formula; space group; method; reflectance (450 nm) [%]; reflectance (550 nm) [%]; reflectance (633 nm) [%]; reflectance (650 nm) [%]
Pt2Cu3Au3; Immm; r²SCAN; 57; 64; 66; 67
GeNbS3; Pnma; r²SCAN+rVV10; 22; 31; 31; 30
HfZrFeCo; F-43m; r²SCAN; 50; 52; 50; 49
Sr3Ir2Ge4; C2/m; r²SCAN; 39; 40; 40; 39
ScMgRh4Ga2; P4/mmm; r²SCAN; 41; 52; 52; 51
LaNiGa; C2/m; r²SCAN; 51; 51; 53; 54
Ba4Pd3Cu; Pmm2; r²SCAN; 40; 43; 41; 41
LaAlSn; P-6m2; r²SCAN; 44; 44; 51; 53
Sn4P3; R-3m; r²SCAN; 72; 69; 72; 71
Sr2IrPdGa4; Amm2; r²SCAN; 38; 56; 65; 65
Hf2ZnAl3; R-3m; r²SCAN; 55; 58; 55; 54
MnGa4; Im-3m; r²SCAN; 59; 55; 45; 44